Computed values

Task: estimate the DFT (PBE) result for CsCl-type CsAu (Pm-3m).
Answer: net moment 0.00 μB/atom

Task: estimate the r2SCAN meta-GGA result for orthorhombic LaPtZn2 (Pnma, No. 62) (treated as non-magnetic).
Answer: volume 20.0 Å³/atom